Computed values

According to hybrid DFT (HSE06), O_i (q = 0) in Mg5Zn2In (Fmmm) (32 atoms per supercell, pure elements as reference) (remark: doubtful: it includes the strain energy of another functional's geometry) has a formation energy of -4.14 eV.
At the r2SCAN+SOC level, Sn_Au (q = 0) (next to 1 Au, 1 In and 6 Sn) in PdAu3In3Sn3 (P3m1) (30 atoms per supercell, pure elements as reference) (remark: doubtful: it includes the strain energy of another functional's geometry) shows a formation energy of 1.00 eV.
According to BLYP, Au_Al (q = 0) in Zr3Pt2AuAl3 (P31m) (54 atoms per supercell, pure elements as reference) (remark: doubtful: it includes the strain energy of another functional's geometry) has a formation energy of 0.63 eV.
At the DFT (r2SCAN) level, V_Al (q = 0) in MgPt6Al (P4/mmm) (32 atoms per supercell, pure elements as reference) shows a formation energy of 3.55 eV.
According to SevenNet-0 (machine-learned potential), V_Te (q = 0) (next to 2 Ca and 4 La) in CaLa3Te4 (Cmmm) (32 atoms per supercell, pure elements as reference) has a formation energy of 3.99 eV.
At the DFT (r2SCAN) level, V_Ir (q = 0) in SrIrIn2Ga2 (Pmma) (24 atoms per supercell, pure elements as reference) shows a formation energy of 2.09 eV.
At the hybrid DFT (HSE06) level, a neutral Br vacancy (site 2 of 3) in K2Li3Br5 (C2/m) (30-atom cell, from the pure elements) (remark: doubtful: it includes the strain energy of another functional's geometry) shows a formation energy of 4.29 eV.
At the DFT-PBEsol level, a neutral O interstitial in V4PdS8 (I-4m2) (26-atom cell, from the pure elements) shows a formation energy of -1.00 eV.